Calculated properties

When WMo2Ta in P4/mmm is calculated with DFT-r2SCAN (remark: without LO-TO splitting), the highest optical phonon frequency at Γ is 268 cm-1.